DFT results

When GaPtV₆ (Pm-3, no. 200) is calculated with PET-OMat-S (machine-learned potential), the Voigt–Reuss–Hill shear modulus is 75.83 GPa, the modulus of elasticity (Hill average) is 199.9 GPa, the C11 is 338.6 GPa, the C12 is 105.2 GPa, the C44 is 56.43 GPa and the Poisson's ratio (Hill) is 0.318.

When GaZn₂Ag₄Mg (P4/mmm, no. 123) is calculated with MACE-MPA-0 (machine-learned potential) (remark: doubtful: it relaxed to a cell whose proportions differ from the given one's by over 8%), the Voigt–Reuss–Hill shear modulus is 16.48 GPa, the modulus of elasticity (Hill average) is 46.07 GPa, the C11 is 113.1 GPa, the C12 is 39.27 GPa, the C13 is 73.05 GPa and the C33 is 80.28 GPa.